Pt adatom on Al-terminated fluorite PtAl2(111), unreconstructed surface, lowest-energy termination by r2SCAN (remark: not checked against measurements; a lower form of the defect may exist) → ΔEf^eff vs. stoichiometric bulk at 300 °C 1.24 eV
aqueous-phase [In(NH3)3(OH)(H2O)2]2+, S = 0 state in an octahedral environment by B3LYP-D4/C-PCM with no outer waters → distance from the most positive H to its bonded O atom 0.972 Å, zero-point vibrational energy (ZPVE) 460.2 kJ/mol, CN_In 6
free-standing (100) slab of polar orthorhombic (Pca21) HfO2 with 2 cation layers, c-axis polarization, 2 H2O added to each side of the slab, in-plane cell area 25 Å² by HSE06 on r²SCAN+rVV10 geometries (remark: the same calculation in r2SCAN+rVV10 missed its lab check) → γ_surf (mean of both faces, relative to the crystal and free H2O at 0 K) 0.0 J/m2
amorphous Al2O3 with 7.2×10¹⁴ OH/cm², reaction Ru(tmm)(CO)3 → Ru(tmm)(CO)2* + CO (Ru(tmm)(CO)3 = tricarbonyl(trimethylenemethane)ruthenium) at a full inhibitor layer of aniline (bound by aniline + OH* → C6H6N* + H2O; 4.5 per nm²), less one molecule per cell,, A = 1.11 nm², P = 10 Pa by transition-state theory on r²SCAN+rVV10 (remark: not checked against measurements; from a constrained structure, not a true saddle; one patch of a glass that a learned potential made; the final products' energy is unknown; the slab has a lower form; with estimated vibrations) → log10 of the net rate per site in s⁻¹ at 150 °C, ignoring competing reactions -39.0, log10 of the net rate per site in s⁻¹ at 250 °C, ignoring competing reactions -31.6, log10 of the net rate per site in s⁻¹ at 350 °C, ignoring competing reactions -26.6
8-formula-unit anatase TiO2 cell containing 2 Zn_Ti and 2 oxygen vacancies (V_O), stress-free P21 structure, lowest-energy arrangement identified, parent anatase axes, a ≤ b by PBEsol (remark: the same calculation in PBEsol on the r2SCAN+rVV10 structure missed its lab check; the anatase cell is probably only metastable; the anatase cell is partly reconstructed) → high-frequency dielectric constant along a 5.36, b-axis optical permittivity 5.18, ε∞ along c 5.28
organosilicate glass (SiCOH) with two methyl groups to three Si (modelled as Si27C18O45H54), reaction Si-CH3 + CH3OH → Si-OCH3 + CH4 of one molecule with one Si-CH3 bond, at one 1.84 Å bond picked for a low transition state and for a low product, with the attacked Si bonded to 3 O and 1 C, and the leaving C to 3 H and 1 Si at angles of 109°, 112° and 112° to the bond by PBE0-D3(BJ) on r²SCAN+rVV10 geometries (remark: the same calculation in r2SCAN+rVV10 missed its lab check on reaction energies; the glass is a bond-switching model) → E_products − E_reactants (free molecule and empty glass as reactants, byproduct removed to the gas phase) -1.31 eV
Cu2O(100) with 5.6 bridging OH per nm² (a model of copper's native oxide), reaction Ru(EtCp)2 → C14H17Ru* + H* (by C-H scission, and then H2O leaves to the gas; Ru(EtCp)2 = bis(ethylcyclopentadienyl)ruthenium) at a full inhibitor layer of acetylacetone (enol) (bound by Hacac + OH* → C5H7O2* + H2O; 2.8 per nm²), 1.43 nm² cell by r²SCAN+rVV10 → length of the reacting H–O bond in the transition-state structure 1.34 Å, length of the reacting C–Cu bond in the transition-state structure 1.99 Å, length of the reacting C–H bond in the transition-state structure 1.37 Å, length of the reacting O–Cu bond in the transition-state structure 2.65 Å
interstitial chlorine in amorphous indium gallium zinc oxide (In:Ga:Zn = 3:2:1), charge -1, as a chloride ion, with Cl bonded to Ga at 2.41 Å, Zn at 2.63 Å, In at 2.68 Å by r2SCAN (remark: a learned potential made the glass) → highest harmonic wavenumber of the defect with the host atoms frozen 247 cm-1, Bader charge on that Cl atom -0.66 e
amorphous SiOₓ with x = 1.5 (modelled as Si44O66), reaction Si-Si + NH3 → Si-NH2 + H-Si of one molecule with one Si-Si bond, at one 2.33 Å bond picked as typical, with the attacked Si bonded to 3 O and 1 Si, and the leaving Si to 1 O and 3 Si at angles of 104°, 108° and 114° to the bond by r²SCAN on r²SCAN+rVV10 geometries (remark: not checked against measurements; the glass is a bond-switching model; other bonds change too) → initial-state energy (molecule next to the bond) referenced to the free gas and the bare glass -0.01 eV
PtCl2(CO)2/SiH2I2 thermal ALD process for PtSi on Si-terminated PtSi(011) (b < a < c), doses: 10 Pa for 2 s then 100 Pa for 10 s, with 5 s purges by a mean-field microkinetic model on optB88-vdW//rev-vdW-DF2 (worse than guessing on published processes) (remark: this model missed its lab check; growth from the precursor alone may be false; the model has no sink for the precursor's carbon, so any that stays limits growth; some by-products' volatility is assumed; saturation is unsure, as dense layers rebuild the surface; no growth of PtSi, with solid C favoured; that may be false, as this functional puts deposition too far uphill) → net growth per cycle (GPC) of Pt at 100 °C 0.00 atoms/nm², net growth per cycle (GPC) of Si at 100 °C 0.00 atoms/nm²
aqueous-phase Si–O bond scission by H3PO4 + H3O⁺ in the SiO2 model cluster Si(OSiH3)F2-OSiH3, associative mechanism, 3 additional explicit waters, preformed etchant complex at 1 mol/L by ωB97M-V/SMD//B3LYP-D4 (remark: this method missed its lab check; the change with temperature is unreliable) → maximum Gibbs energy rise from the reactants or any minimum to a later transition state at 80 °C 73.1 kJ/mol, log10(k_Eyring/s⁻¹) per bond at 80 °C with 1 mol/L pre-associated etchant 2.1, maximum Gibbs energy rise from the reactants or any minimum to a later transition state at 160 °C 89.3 kJ/mol, log10(k_Eyring/s⁻¹) per bond at 160 °C with 1 mol/L pre-associated etchant 2.2
amorphous MoO3 with 4.1 OH/nm² (model of the native oxide on Mo), reaction O-H* + Hf(OiPr)4 → O-Hf(OiPr)3* + iPrOH (Hf(OiPr)4 = tetraisopropoxohafnium), A = 1.46 nm², P = 10 Pa by transition-state theory on HSE06-D3(BJ)//r²SCAN+rVV10 (remark: not checked against measurements; an upper limit; one patch of a glass that a learned potential made; with estimated vibrations) → kB T² d ln k_des/dT for the gaseous product at 250 °C 0.83 eV, log10 of the desorption rate constant of the gaseous product in s⁻¹ at 250 °C 7.9